rutile titania (P4<sub>2</sub>/mnm), Rh at the Ti position, total spin moment of 3 μB in the +2 charge state and 2 μB in the +1 charge state
functional: DFT-r2SCAN
remark: depends on the cell's size; from an extrapolated curve; such barriers missed their lab check, and real ones can be far lower
Marcus-theory energy barrier to electron capture, initial charge +2: 0.87 eV